Compound & Symmetry & Method & Energy of mixing from ScInO3 and YInO3 in the R3c structure [meV/atom] \\
\hline
rhombohedral YScIn$_2$O$_6$ & R3 & DFT (PBE) & 7.527 \\